DFT results

HSEsol gives Al3BeAs3S [No. 31] a computed band gap E_g of 2.46 eV.